a-SiO<sub>2</sub> with a surface OH coverage of 4.1 per nm², reaction phenol → OPh* + H* (by O-H scission, opening one of the surface's Si-O bonds), in-plane cell area 1.45 nm² by r²SCAN+rVV10 (remark: not checked against measurements; one patch of a glass that a learned potential made; the slab has a lower form) -> reaction energy (from the separated reactants to the adsorbed products) -0.89 eV
polar orthorhombic (Pca21) Hf<sub>0.5</sub>Zr<sub>0.5</sub>O<sub>2</sub> with Y on 6.25% of the cation sites and compensating vacancies on 1.56% of the O sites, (001) epitaxial film, biaxial strain of +2%, alloy modelled by one Hf<sub>15</sub>Zr<sub>15</sub>Y<sub>2</sub>O<sub>63</sub> SQS, spatially uniform switching by oxygen transit through the metal planes, via Pbcm by r²SCAN (remark: the same calculation in r2SCAN+rVV10 missed its lab check; real films switch at far lower fields) -> intrinsic coercive field from the path's steepest slope (forward) 17.3 MV/cm, intrinsic coercive field from the path's steepest slope (backward) 16.7 MV/cm
gaseous CBr, name: bromomethylidyne radical by ωB97M-V without VV10//ωB97X-D3(BJ) -> dipole moment 1.54 D
intermediate in the aqueous cleavage of the Si-F bond of Si(OH)3-F by HO2⁻ (keeping its O-O bond), 3 further explicit waters, etchant at 1 mol/L, associative path; at this point: adduct by B3LYP-D4/C-PCM -> Si-F distance (bond to the leaving group) 1.709 Å
Ag1 Ge1 Sc1 in P-62m, #189, cell and coordinates from the r²SCAN meta-GGA by r²SCAN+SOC -> mean Fermi velocity 3.23 ×10⁵ m/s
HCl adsorbed on Al/Rh-terminated RhAl(110) by optB88-vdW//rev-vdW-DF2 (remark: the same calculation in rev-vdW-DF2 missed its lab check; some starts fell apart, so it may be short-lived) -> adsorption energy (negative if bound) -0.28 eV
polar orthorhombic ZrO<sub>2</sub> with Si substituting for 6.25% of the cations, (111) thin film, -2% epitaxial strain, one Zr<sub>30</sub>Si<sub>2</sub>O<sub>64</sub> SQS supercell, lowest unconstrained path found for ferroelectric switching of 32 f.u. by r²SCAN (remark: not checked against measurements; the polar phase is strongly distorted; may be too low) -> switching barrier 64.5 meV per formula unit
fluorine-on-oxygen substitutional defect in amorphous indium-gallium-zinc oxide (In:Ga:Zn molar ratio of 2:1:2), O site originally coordinated by two Zn at 1.93 and 1.93 Å and two In at 2.16 and 2.22 Å by r²SCAN (remark: a learned potential made the glass; not checked against measurements; one site in one model) -> reaction energy of filling the O vacancy (negative if favourable) (from ½F2, charge 0 when empty and +1 when filled, Fermi level at the conduction band minimum) -4.92 eV, reaction energy of filling the O vacancy (negative if favourable) (from ½F2, charge +2 when empty and +1 when filled, Fermi level at the conduction band minimum) -4.69 eV
amorphous InGaZnO<sub>4</sub> cooled from the melt at 270 K/ps, H atom (neighbours Zn at 1.64 Å (which has 3 O), Zn at 1.79 Å (4 O); nearest O at 2.58 and 2.74 Å) at interstitial H (charge -1; as H on metal; nearest metals Zn at 1.6 Å, Zn at 1.8 Å, In at 2.7 Å, Zn at 3.2 Å and Zn at 3.6 Å) by HSE06 on r²SCAN geometries (remark: such values missed their lab check, which had only other elements; a learned potential made the glass; the structure isn't a minimum in HSE06; usually not the lowest form at this charge) -> quadrupole coupling C_Q of ²H 0.064 MHz, field-gradient asymmetry η 0.43
amorphous Ga-Zn oxide (Ga:Zn = 1:1), Zn atom (bonded to 4 O; 2.96 Å from the defect) at an O vacancy holding one H (charge +1; as H on metal; the missing O was bonded to 2 Ga and 2 Zn; nearest metals Zn at 1.8 Å, Zn at 2.0 Å, Ga at 2.5 Å, Zn at 3.0 Å and Ga at 3.0 Å) by LAK on r²SCAN geometries (remark: such values missed their lab check; a learned potential made the glass) -> quadrupole coupling C_Q of ⁶⁷Zn -22.7 MHz
Bi adatom on a free-standing 1H-MoS<sub>2</sub> monolayer with a V_S2 column vacancy (top and bottom S of the same column missing) by HSE06+rVV10 on r²SCAN+rVV10 geometries (remark: the same calculation in r2SCAN+rVV10 missed its lab check) -> binding energy (at its deepest site, against the free atom, positive if bound) 3.11 eV, energy relative to the free atom (at the transition state for passing through) 0.60 eV, energy relative to an adatom on the pristine sheet (at its deepest site) -2.74 eV, energy relative to an adatom on the pristine sheet (at the transition state for passing through) 0.97 eV
gas-phase reaction between SiHCl<sub>3</sub> and atomic H yielding SiCl<sub>3</sub> and H<sub>2</sub> by abstraction by transition-state theory with Eckart tunneling on PW6B95-D3(BJ)//ωB97X-D3(BJ) -> log10 of the rate constant in cm³ molecule⁻¹ s⁻¹ (100 °C, high-pressure limit) -11.3, log10 of the rate constant in cm³ molecule⁻¹ s⁻¹ (200 °C, high-pressure limit) -11.1, log10 of the rate constant in cm³ molecule⁻¹ s⁻¹ (300 °C, high-pressure limit) -10.9, log10 of the rate constant in cm³ molecule⁻¹ s⁻¹ (400 °C, high-pressure limit) -10.8
rutile TiO<sub>2</sub> in P4<sub>2</sub>/mnm, #136, As substitutional on Ti by HSE06 (remark: this method missed its lab check) -> highest stable charge 1 e, lowest stable charge -1 e
amorphous 4:2:3 indium-gallium-zinc oxide, Zn atom (neighbours O at 1.90, 1.91, 2.07 and 2.42 Å; nearest metal Zn at 2.85 Å; 2.22 Å from the defect) at an O vacancy (charge +1; the missing O was bonded to 1 In, 1 Ga and 2 Zn; nearest metals Ga at 1.9 Å, Zn at 2.2 Å, Zn at 2.2 Å, In at 2.9 Å and Ga at 3.2 Å) by LAK on r²SCAN geometries (remark: not checked against measurements; a learned potential made the glass; the isotropic part lacks core polarization; this form is never the stable one in HSE06) -> isotropic ⁶⁷Zn hyperfine coupling 34.3 MHz, principal ⁶⁷Zn hyperfine value (smallest in size) 28.9 MHz, principal ⁶⁷Zn hyperfine value (middle in size) 30.0 MHz, principal ⁶⁷Zn hyperfine value (largest in size) 44.1 MHz
amorphous Si<sub>2</sub>N<sub>2</sub>O substrate exposing 1.7 NH<sub>2</sub>, 3.4 OH and 3.4 NH sites per square nanometer, Ge2H6 adsorbed, supercell area 1.18 nm², p<sub>gas</sub> = 10 Pa by transition-state theory on ωB97M-V//r²SCAN+rVV10 (remark: not checked against measurements; one patch of a glass that a learned potential made; the slab has a lower form) -> log10 of the equilibrium fractional coverage by the intact molecule, ignoring reactions (250 °C) -7.4
interstitial H in amorphous Ga2O3, charge -1, as a hydroxyl whose O is bonded to Ga at 1.85 Å, Ga at 2.10 Å, with the next O 1.8 Å from H by r²SCAN (remark: a learned potential made the glass; this method's wavenumbers just missed their lab check) -> harmonic O-H stretch wavenumber 3439 cm-1, O-H bond length 0.978 Å, Bader charge of H 0.61 e
TiN(001)–amorphous ZrO<sub>2</sub>–TiN(001) junction with O added at an areal density of 5.2 nm⁻², Zr atom (bonded to 7 O at 2.07 to 2.32 Å; 3.7 Å into the amorphous ZrO2 from the electrode's outer plane) in a stack by r²SCAN (remark: one small model of the interface) -> Bader charge of Zr (ground state) 2.67 e, gain of electrons on the atom with a core hole (in the bands within about 1 eV of the Fermi level) 0.34
clean (110) facet of W, reaction [S]* + Mo(CO)6 → [S]Mo(CO)5* + CO at a full inhibitor layer of benzenethiol (bound by PhSH → C6H5* + S* + ½ H2; 2.0 per nm²), in-plane cell area 1.48 nm² by rev-vdW-DF2//r²SCAN+rVV10 (remark: not checked against measurements; from a constrained structure, not a true saddle) -> transition-state energy (relative to the separated reactants) -0.24 eV, activation barrier (from the adsorbed state) 0.20 eV
one Ru atom filling a single Si vacancy 3.0 Å beneath the Co/Si-terminated (100) facet of CoSi by rev-vdW-DF2 -> height of Ru above the clean surface's top atoms -2.96 Å, displacement of Ru from the lattice site 0.05 Å, distance from Ru to the nearest Co 2.46 Å, distance from Ru to the nearest Si 2.56 Å, Bader charge of Ru -0.23 e, largest displacement of a host atom 0.28 Å
clean α-Al<sub>2</sub>O<sub>3</sub>(0001) surface, C atom (bonded to 3 H and Al, and to Al of the surface; one of 2 alike) of intact adsorbed AlMe2Cl, at a coverage of 0.73/nm² by PBEsol ΔSCF on r²SCAN+rVV10 geometries (remark: its lab check passed, but had no case like this) -> core-level C 1s binding energy (from the vacuum level of the adsorbate-free surface, calibrated to one measured line) 289.60 eV
As1 In1 in F-43m, #216, intrinsic stacking fault (ISF) on (111), ε<sub>∥</sub> = +2% (biaxial, in-plane, tension positive) by LDA on r²SCAN geometries -> step in an electron's potential energy across the fault (going towards the cation face) 0.030 eV
transition state of the gas-phase abstraction Cu(acac)2 + H → Cu(CH3C(O)CHC(CH2)O)(acac) + H2, triplet path; acac: acetylacetonate by ωB97X-D3(BJ) -> magnitude of the imaginary frequency 1487 cm-1, total Hirshfeld charge on the first reactant's atoms 0.01 e, net spin population on the first reactant's atoms 1.55
β-Si<sub>3</sub>N<sub>4</sub>, As substitutional on Si, spin magnetic moments of 1 and 0 μB in charge states -4 and -5, respectively by HISS (remark: it has rearranged away from the named sites; one charge is never the lowest (negative U); an unsure charge correction) -> mass-weighted displacement ΔQ between the charge states (-4/-5) 2.69 amu^½ Å, largest displacement of an atom between the charge states (-4/-5) 0.23 Å
Ru substituting for Al at the Σ5 (310)[001] symmetric tilt grain boundary in CsCl-type RuAl, 1.18 solute atoms per nm² by PBEsol + Landauer transport (remark: the same calculation in r2SCAN missed its lab check on pure metals' clean boundaries; may not be converged) -> specific resistance added to the clean boundary's -0.060 fΩ m², specific resistance 2.18 fΩ m², mean electron reflection probability 74.1 %, Landauer conductance per area 0.3394 ×10¹⁵ S/m²
Si(111), with one CH3 on each top Si atom, recoil ejection of Si(CH3) from the surface, kick along the outward normal to the group Si(CH3) as a whole, which has 3 Si-Si bonds to the surface and whose Si lies 2.30 Å below the highest atom, 1.15 nm² cell at 0 K by RPBE on r²SCAN geometries (remark: the same calculation in r2SCAN missed its lab check on differences between elements' cohesive energies) -> frozen-atom removal energy (to take neutral Si(CH3) far away with every atom frozen) 5.54 eV
the gas-phase dissociative ionization e⁻ + AsH2(OSiMe3) → AsH2⁺ + OSiMe3 + 2 e⁻ by ωB97M-V//ωB97X-D3(BJ) (remark: not checked against measurements) -> thermochemical threshold energy at 0 K 12.71 eV
rutile TiO2, (001) film strained 25% of the way to the lattice of SnO2, space group P42/mnm, the ideal rutile cell's axes a ≤ b by LDA (remark: the same calculation in r2SCAN+rVV10 missed its lab check; r2SCAN+rVV10 missed a lab check of how strain shifts anatase's soft mode; undoped rutile TiO2 comes out much too soft) -> soft-mode frequency along a 106 cm-1, soft-mode frequency along b 106 cm-1, soft-mode frequency along c 101 cm-1, soft-mode share of the ionic permittivity along a 0.99, soft-mode share of the ionic permittivity along b 0.99, soft-mode share of the ionic permittivity along c 1
vacancy-compensated Si-doped Al<sub>0.67</sub>Sc<sub>0.33</sub>N in the layered hexagonal phase, kept flat, with 12.5% Si and 4.17% vacancies per cation site, fully relaxed Al<sub>24</sub>Sc<sub>16</sub>Si<sub>6</sub>N<sub>48</sub> supercell, one special quasi-random structure by r²SCAN+rVV10 (remark: not checked against measurements) -> energy relative to the wurtzite phase 125.3 meV per formula unit
rhenium-doped 2H-MoTe<sub>2</sub> (P63/mmc) at a doping level of 5.4×10²⁰ atoms/cm³ (4.17% Mo-site substitution), bulk layered crystal, periodic array of neutral dopants, at the undoped r2SCAN+rVV10 lattice, site symmetry mm2, no spin-orbit coupling by TASK on r²SCAN+rVV10 geometries (remark: not checked against measurements; another form is close in energy, and other methods may prefer it; one dopant per cell can't show mixed charge states) -> number of free carriers per dopant in the host's bands 0.00
gas-phase dissociative ionization e⁻ + HfEtCl2 → HfEtCl⁺ (rearranged) + Cl + 2 e⁻ by B2GP-PLYP-D3(BJ)//ωB97X-D3(BJ) (remark: not checked against measurements) -> thermochemical threshold energy at 0 K 11.79 eV
rutile TiO2 with 2 La for Ti and 1 Mo for Ti in 8 formula units, lowest arrangement found, stress-free, space group P1, the ideal rutile cell's axes a ≤ b by PBEsol (remark: not checked against measurements; the rutile cell is partly reconstructed; undoped rutile TiO2 comes out much too soft; includes local shifts around the defects) -> mean polar displacement of Ti along a 0.059 Å, mean polar displacement of Ti along b 0.084 Å, mean polar displacement of Ti along c 0.237 Å
an adlayer of vtms on Cu(111), 1.41 nm² cell, vtms: vinyltrimethylsilane, SiC5H12 by r²SCAN+rVV10//rev-vdW-DF2 (remark: not checked against measurements; at best metastable in rev-vdW-DF2) -> mean adsorption energy per adsorbate (negative if bound) (2.8 per nm²) -0.83 eV